Calculated properties

- pyrite-type MnSe2 (space group Pa-3): r²SCAN calculated density 5.38 g/cm3, energy relative to the most stable decomposition products 47 meV atom⁻¹, E_coh 3.39 eV/atom